| compound | case | method | remark | result |
|---|---|---|---|---|
| non-crystalline In-Zn oxide of metal composition In:Zn = 1:2 | Zn atom (neighbours O at 1.89, 1.96, 1.99 and 2.00 Å; nearest metal Zn at 2.92 Å; 2.22 Å from the defect) at an O vacancy (charge +2; the missing O was bonded to 2 In and 2 Zn; nearest metals Zn at 2.2 Å, In at 2.5 Å, In at 2.6 Å, Zn at 2.7 Å and Zn at 3.1 Å) | HSE06 ΔSCF on r²SCAN geometries | not checked against measurements; a learned potential made the glass; without the cell's charged background, about 0.2 eV higher per unit of positive charge | E_B(Zn 2p) − ⟨E_B(Zn 2p, defect-free film)⟩ 0.13 eV |
| non-crystalline In-Zn oxide of metal composition In:Zn = 1:1 | Zn atom (neighbours O at 1.92, 1.96 and 1.97 Å; H at 1.73 Å; nearest metal Zn at 2.86 Å; 1.73 Å from the defect) at interstitial H (charge -1; as H on metal; nearest metals Zn at 1.7 Å, In at 1.9 Å, Zn at 2.9 Å, Zn at 3.3 Å and Zn at 3.4 Å) | r²SCAN ΔSCF | not checked against measurements; a learned potential made the glass; usually not the lowest form at this charge; includes a lasting rearrangement of the glass; without the cell's charged background, about 0.2 eV higher per unit of positive charge | E_B(Zn 2p) − ⟨E_B(Zn 2p, defect-free film)⟩ 0.18 eV |
| non-crystalline In–Ga–Zn oxide with [In]:[Ga]:[Zn] = 10:1:1 | Zn atom (neighbours O at 1.92, 2.04 and 2.07 Å; H at 1.65 Å; nearest metal Zn at 3.22 Å; 1.65 Å from the defect) at an O vacancy holding one H (charge -1; as H on metal; the missing O was bonded to 3 In and 1 Zn; nearest metals In at 2.1 Å, In at 2.1 Å, Zn at 2.2 Å, In at 2.6 Å and Zn at 3.7 Å) | LAK ΔSCF on r²SCAN geometries | not checked against measurements; a learned potential made the glass; it may ionize in a larger cell; metals trap two of the electrons, and in HSE06 such forms are almost never as stable as charge +1; without the cell's charged background, about 0.2 eV higher per unit of positive charge | E_B(Zn 2p) − ⟨E_B(Zn 2p, defect-free film)⟩ 0.08 eV |
| non-crystalline In–Ga–Zn oxide with [In]:[Ga]:[Zn] = 1:3:2 | nearest metal to an H on metal at an O vacancy holding one H (charge -1; with two electrons trapped on metals) | HSE06 ΔSCF on r²SCAN geometries | not checked against measurements; a learned potential made the glass; without the cell's charged background, about 0.2 eV higher per unit of positive charge; some sites may ionize in a larger cell; some sites aren't minima in HSE06; some sites include a lasting rearrangement of the glass; most sites are probably less stable than at charge +1 | Zn 2p binding energy minus its mean value in the defect-free film (averaged over 9 Zn sites) -0.03 eV; minimum Zn 2p core-level shift (CLS) across 9 Zn sites, referenced to the mean Zn binding energy in the defect-free film -0.38 eV; highest Zn 2p core-level shift among 9 Zn sites, relative to the mean Zn 2p binding energy of the defect-free film 0.41 eV |
| amorphous Al₂O₃ on an amorphous InGaZn₄O₇ substrate | Zn atom (bonded to 3 O at 1.86 to 1.93 Å; 2.6 Å from the defect's centre; 1.1 Å into the amorphous InGaZn4O7 from the interface) at an O vacancy (charge +2; 2.2 Å into the amorphous InGaZn4O7 from the interface) in a stack | PBEsol ΔSCF on HSE06 geometries | atoms' shifts narrowly missed their lab check; one small model of the interface | XPS binding-energy shift of Zn 2p from the same atom's defect-free value 1.19 eV; Zn 2p initial-state shift referenced to the same atom without the defect 1.34 eV; contribution of final-state screening to the zinc 2p XPS shift compared with the same atom without the defect -0.15 eV |
| non-crystalline In–Ga–Zn oxide with [In]:[Ga]:[Zn] = 3:2:1 | Zn atom (neighbours O at 1.93, 1.95, 2.00 and 2.02 Å; nearest metal Ga at 3.14 Å), quenched structure 7, no defects | HSE06 ΔSCF on r²SCAN geometries | not checked against measurements; a learned potential made the glass | E_B(Zn 2p) − ⟨E_B(Zn 2p, defect-free film)⟩ 0.33 eV |